Simulation summary

HfGe2Si3N8 (space group Pm) / DFT (PBEsol) / mean electron effective mass 0.40 electron masses